Calculations on rhombohedral AlPd6La2 (R-3m) with vdW-DF-C09 yield a density of states within about 0.2 eV of the Fermi level of 0.335 states/eV per atom. With r²SCAN, we obtain for the (11-20) surface of BaPdSbO6 (P312) (7.9 Å film) a density of states within about 0.2 eV of the Fermi level of 0.515 states/eV per atom. Calculations on tetragonal Co4LaCaAs4(101) (P4/mmm) (film 14.8 angstroms in thickness) with r²SCAN (remark: doubtful) yield a density of states within about 0.2 eV of the Fermi level of 0.487 states/eV per atom and a spin polarisation near the Fermi level of 4.18 %. With HSE, we obtain for hexagonal CuHf6Te2 (P-62m) a density of states within about 0.2 eV of the Fermi level of 0.316 states/eV per atom. With LDA, we obtain for a sheet of TaMnTe2 (P21/c) (1 layer) a density of states within about 0.2 eV of the Fermi level of 0.743 states/eV per atom, a spin polarisation near the Fermi level of 22.03 % and a largest spin moment on one atom of 0.600 μB. Calculations on trigonal Ga2V3TaC2(11-20) (P3m1) (film 5.9 angstroms in thickness) with HSE yield a density of states within about 0.2 eV of the Fermi level of 0.449 states/eV per atom. With HSE, we obtain for cubic AlCo2Ru(110) (Fm-3m) (film 6.1 angstroms in thickness) a density of states within about 0.2 eV of the Fermi level of 0.440 states/eV per atom, a spin polarisation near the Fermi level of -31.34 % and a largest spin moment on one atom of 2.013 μB. Calculations on orthorhombic PdIrGe2(100) (Pmn2_1) (film 10.9 angstroms in thickness) with r²SCAN+SOC yield a density of states within about 0.2 eV of the Fermi level of 0.332 states/eV per atom. Calculations on the (10-10) surface of Zr3Ir2RhGa3 (P-62m) (12.4 Å film) with r²SCAN yield a density of states within about 0.2 eV of the Fermi level of 0.531 states/eV per atom. Calculations on cubic HgTm (Pm-3m) with optPBE-vdW yield a density of states within about 0.2 eV of the Fermi level of 4.031 states/eV per atom, a mean Fermi velocity of 0.956 10⁵ m/s, a spin polarisation near the Fermi level of -86.18 % and a largest spin moment on one atom of 1.252 μB. Calculations on orthorhombic Co2Fe3Mn(010) (Cmmm) (film 11.9 angstroms in thickness) with r²SCAN yield a density of states within about 0.2 eV of the Fermi level of 0.661 states/eV per atom, a spin polarisation near the Fermi level of -48.94 % and a largest spin moment on one atom of 3.266 μB. Calculations on the (11-20) surface of Hf2CBi (P63/mmc) (5.1 Å film) with r²SCAN+SOC yield a density of states within about 0.2 eV of the Fermi level of 0.552 states/eV per atom. With HSEsol, we obtain for tetragonal Ni2HfB2(100) (I4/mmm) (film 10.2 angstroms in thickness) a density of states within about 0.2 eV of the Fermi level of 0.516 states/eV per atom. Calculations on a (001) film of AuAg4 (about 10 Å thick ({100} on the underlying cubic axes), with Li for the outermost Ag) with HSE12+SOC yield a density of states within about 0.2 eV of the Fermi level of 0.290 states/eV per atom. Calculations on a (001) surface slab of HfNiAs2 (thickness t ≈ 13 Å (ordered-cell indices), Bi substitution at the outermost As sites) with HSE yield a density of states within about 0.2 eV of the Fermi level of 0.290 states/eV per atom. With HISS, we obtain for the (100) surface of Sc4CNO2 (I4/mmm) (4.5 Å film) (remark: doubtful) a density of states within about 0.2 eV of the Fermi level of 0.374 states/eV per atom.